{"compound": "reaction TiCpCl2* + AlH3Cl* → TiHCpCl2* + AlH2Cl* on Al-terminated γ-TiAl(110)", "method": "r²SCAN+rVV10//rev-vdW-DF2", "remark": "this method puts whole depositions too far uphill; the energy of spin polarization is rev-vdW-DF2's; a bond is so stretched that an adsorbate may be little more than its pieces; the slab's lower magnetic state isn't used", "ΔE_rxn (species adsorbed separately) [eV]": -0.06}
{"compound": "reaction HMe-amd* → Me-amd* + H* on Cu(111)", "system": "HMe-amd: N,N'-dimethylacetamidine, Me-amd: N,N'-dimethylacetamidinate", "method": "rev-vdW-DF2", "remark": "not checked against measurements", "ΔE_rxn (species adsorbed separately) [eV]": 0.02}
{"compound": "the reaction MoO(acac)2(OH)* → MoO2(acac)2* + H* on Mo(321)", "system": "acac: acetylacetonate", "method": "r²SCAN+rVV10//rev-vdW-DF2", "remark": "this method puts whole depositions too far uphill", "ΔE_rxn (species adsorbed separately) [eV]": 0.12}
{"compound": "a-Si2N2O", "system": "reaction Si-O + NH3 → Si-NH2 + H-O of one molecule with one Si-O bond, mean over 3 typical bonds", "method": "r²SCAN on r²SCAN+rVV10 geometries", "remark": "the same calculation in r2SCAN+rVV10 missed its lab check on reaction energies; a learned potential made the glass; at some sites the attacked bond doesn't fully break", "energy of the product minus that of the free molecule plus the empty glass [eV]": 1.79}
{"compound": "amorphous SiO2 film surface with an areal OH density of 4.1/nm²", "system": "reaction O-H* + Hf(MeCp)2Me(OMe) → O-Hf(MeCp)2(OMe)* + CH4 (Hf(MeCp)2Me(OMe) = methoxo(methyl)bis(methylcyclopentadienyl)hafnium) at a full inhibitor layer of acetic acid (bound by AcOH + OH* → C2H3O2* + H2O; 3.4 per nm²), 1.45 nm² cell", "method": "optB88-vdW//r²SCAN+rVV10", "remark": "not checked against measurements; a spectator ligand has slipped on or left its metal; one patch of a glass that a learned potential made; the slab has a lower form", "energy change of reaction from isolated reactants to adsorbed products [eV]": -1.36, "reaction energy from the separated reactants to the separated products [eV]": -1.16}
{"compound": "CNH* → NH* + C* on Si-terminated tetragonal MoSi2(112)", "method": "RPBE//rev-vdW-DF2", "remark": "not checked against measurements; the surface itself rearranges", "ΔE_rxn (species adsorbed separately) [eV]": -0.20}
{"compound": "otherwise hydrogen-terminated 4H-SiC(000-1) surface with steps one bilayer high", "system": "reaction B(CH3)3(g) → B(CH3)2* + CH3* (dissociative adsorption; B(CH3)2 goes to the C atom and CH3 to the Si atom) at an atom of a step's edge and the lower terrace's nearest (bare Si and bare C), 2.62 nm² cell", "method": "RPBE//r²SCAN+rVV10", "remark": "not checked against measurements", "reaction energy relative to the separated reactants [eV]": -0.34}
{"compound": "CH3NHCH2(a) → CH3NHCH(a) + H(a) on the W(110) facet", "method": "rev-vdW-DF2", "remark": "not checked against measurements", "ΔE_rxn (species adsorbed separately) [eV]": -0.44}
{"compound": "SiBr2Cl(ads) → SiBrCl(ads) + Br(ads) on Si-terminated Mo3Si(110)", "method": "optB88-vdW//rev-vdW-DF2", "remark": "not checked against measurements", "ΔE_rxn (species adsorbed separately) [eV]": 0.06}
{"compound": "dissociation of adsorbed WCl3 into WCl2* and Cl* on Si-terminated t-WSi2(112) (tetragonal)", "method": "RPBE//rev-vdW-DF2", "remark": "this method puts whole depositions too far uphill", "ΔE_rxn (species adsorbed separately) [eV]": -0.60}
{"compound": "amorphous Al2O3 film surface with an areal OH density of 7.2/nm²", "system": "reaction C4H7O2* + H* → nPrCOOH at a full inhibitor layer of butanoic acid (bound by nPrCOOH + OH* → C4H7O2* + H2O; 4.5 per nm²), 1.11 nm² cell", "method": "r²SCAN+rVV10", "remark": "this method missed its lab check on layers' densities and losses; one patch of a glass that a learned potential made; other bonds change too; the slab has a lower form", "reaction energy including product desorption [eV]": 2.39, "energy of desorption of the volatile product [eV]": 1.40}
{"compound": "clean Si0.75Ge0.25(001)-2×1, strained to the lattice of Si (−1.0%)", "system": "reaction BH3(g) → BH2* + H* (dissociative adsorption; BH2 goes to the Ge atom and H to the Si atom) at the two atoms of one dimer (bare Si and bare Ge), 2.36 nm² cell", "method": "HSE06-D3(BJ)//r²SCAN+rVV10", "remark": "not checked against measurements; one random arrangement of the alloy; other bonds change too", "reaction energy relative to the separated reactants [eV]": -1.79}
{"compound": "AlH3Br(ads) → AlH3(ads) + Br(ads) on Al-terminated Al3Ti(110)", "method": "RPBE//rev-vdW-DF2", "remark": "this method puts whole depositions too far uphill", "ΔE_rxn (species adsorbed separately) [eV]": 0.02}
{"compound": "amorphous sp²-BN", "system": "reaction B-N + HF → B-F + H-N of one molecule with one B-N bond, at one 1.44 Å bond picked as typical, with the attacked B bonded to 3 N, and the leaving N to 3 B at angles of 104° and 120° to the bond", "method": "r²SCAN on r²SCAN+rVV10 geometries", "remark": "the same calculation in r2SCAN+rVV10 missed its lab check on reaction energies; the glass is a bond-switching model; the molecule falls apart with no barrier", "energy of the product minus that of the free molecule plus the empty glass [eV]": -0.67}
{"compound": "elementary step CH3* + * → CH2* + H* on C54-TiSi2(111) with Si termination", "method": "r²SCAN+rVV10//rev-vdW-DF2", "remark": "not checked against measurements", "ΔE_rxn (species adsorbed separately) [eV]": 0.39}
{"compound": "reaction Al(hfac)* → Al* + hfac* on Rh(211)", "system": "hfac: hexafluoroacetylacetonate", "method": "optB88-vdW//rev-vdW-DF2", "remark": "this method puts whole depositions too far uphill", "ΔE_rxn (species adsorbed separately) [eV]": 1.15}
{"compound": "organosilicate glass (SiCOH) with CH3/Si = 1/3 (Si30C10O55H30 model)", "system": "reaction Si-CH3 + H2O → Si-OH + CH4 of one molecule with one Si-CH3 bond, lowest found in a search over such bonds", "method": "rev-vdW-DF2 on r²SCAN+rVV10 geometries", "remark": "the same calculation in r2SCAN+rVV10 missed its lab check on reaction energies; the glass is a bond-switching model", "energy change on reaction (starting from the free gas and the empty glass, by-product lost to the gas phase, negative if energetically favoured) [eV]": -1.35}
{"compound": "the reaction CHCHCCH* → C2H2* + CHC* on Si-terminated IrSi(011) (axes b < a < c)", "method": "RPBE//rev-vdW-DF2", "remark": "not checked against measurements", "ΔE_rxn (species adsorbed separately) [eV]": 0.98}
{"compound": "Ta–ligand bond scission in Ta(CH3C(CH2)CH3)I4* giving TaI4* + CH3C(CH2)CH3* over Al-terminated Al3Ta(110)", "method": "r²SCAN+rVV10//rev-vdW-DF2", "remark": "this method puts whole depositions too far uphill", "ΔE_rxn (species adsorbed separately) [eV]": -0.96}
{"compound": "decomposition of adsorbed CH2OH to adsorbed CH2 and adsorbed OH on Al/Co-terminated CoAl(110)", "method": "optB88-vdW//rev-vdW-DF2", "remark": "not checked against measurements", "ΔE_rxn (species adsorbed separately) [eV]": -0.90}
{"compound": "the reaction chd* → cyclo[CH2CHCHCHCHCH]* + H* on N/Ti-terminated TiN(100)", "system": "chd: 1,3-cyclohexadiene", "method": "optB88-vdW//rev-vdW-DF2", "remark": "not checked against measurements", "ΔE_rxn (species adsorbed separately) [eV]": 0.15}
{"compound": "Si(111) capped by a monolayer of Cl, one on each topmost Si", "system": "etch step (*Si)3SiCl + HCl(g) → (*Si)2SiCl2 + *SiH (HCl breaking the Si-Si back bond), 1.15 nm² cell", "method": "HSE06-D3(BJ)//r²SCAN+rVV10", "remark": "not checked against measurements; other bonds change too", "reaction energy from the separated reactants to the product [eV]": 1.11}
{"compound": "a-Al2SiO5", "system": "reaction Al-O + H2O → Al-OH + H-O of one molecule with one Al-O bond, at one 1.92 Å bond picked for a low transition state, with the attacked Al bonded to 5 O, and the leaving O to 3 Al at angles of 124° and 127° to the bond", "method": "r²SCAN on r²SCAN+rVV10 geometries", "remark": "the same calculation in r2SCAN+rVV10 missed its lab check on reaction energies; a learned potential made the glass; other bonds change too; the search is unsure in glasses with a metal", "energy of the product minus that of the free molecule plus the empty glass [eV]": -1.24}
{"compound": "reaction Co(iPr-amd)2* → Co(iPr-amd)* + iPr-amd* on Co(0001)", "system": "iPr-amd: N,N'-diisopropylacetamidinate", "method": "RPBE//rev-vdW-DF2", "remark": "this method puts whole depositions too far uphill; may be bound too weakly, as this method favours another spin", "ΔE_rxn (species adsorbed separately) [eV]": -0.76}